With r2SCAN+rVV10 fit to orders, Monte Carlo, we obtain for orthorhombic ordered CrSeI$_{0.5}$Br$_{0.5}$ in Imm2, No. 44 an ordering temperature by the fit to orders of 63 K. With r2SCAN+rVV10 fit to orders, Monte Carlo, we obtain for orthorhombic CrNCl in Pmmn, No. 59 an ordering temperature by the fit to orders of 944 K. Calculations on trigonal CrSeI in P3m1, No. 156 with r2SCAN+rVV10 fit to orders, Monte Carlo yield an ordering temperature by the fit to orders of 249 K. Calculations on MnNBr in Pmmn with r2SCAN+rVV10 fit to orders, Monte Carlo yield an ordering temperature by the fit to orders of 200 K.